compound  symmetry  method  result
As2 S1 Te1 Zr2  Imm2, orthorhombic  r2SCAN  electronic density of states at the Fermi level N(E_F) 0.075 per eV per atom
Ca1 Pd1  Pnma, orthorhombic  r2SCAN  σ_abs/V for a small spherical nanoparticle in water at λ = 400–700 nm 29 μm²/μm³; σ_abs/V for a small spherical nanoparticle in water at λ = 700–1350 nm 5.8 μm²/μm³
Sr2HfVO6  C2/m  r2SCAN+U  V_zz(Sr) -2.79 ×10²¹ V/m²; η_Q(Sr) 0.67; absolute value of the nuclear quadrupole coupling constant of strontium 20.6 MHz; highest Sr NQR frequency 3.30 MHz; V_zz(Hf) 8.64 ×10²¹ V/m²; η_Q(Hf) 0.24
Cl2 F2 K2 Zn1  I4/mmm, tetragonal  r2SCAN  V_zz(F) 9.02 ×10²¹ V/m²; η_Q(F) 0.21